Calculated properties

| compound | symmetry | theory | remark | energy of mixing from HfInN2 and ZrInN2 in the P4/nmm structure [meV/atom] |
|---|---|---|---|---|
| HfZrIn2N4 | Imma | vdW-DF2 | doubtful: it includes the strain energy of another functional's geometry | -1.372 |
| hafnium zirconium indium nitride Hf3ZrIn4N8 | I4mm | PET-MAD-S 1.6 (machine-learned potential) | - | -2.048 |